First-principles data

compound & space group & theory & remark & energy of mixing from Li5RuO4 and Na5RuO4 in the C2/m structure [meV/atom] \\
\hline
Na$_3$Li$_2$RuO$_4$ & C2 & r2SCAN & doubtful: the cell and its end members may not have kept one structure & 61.72 \\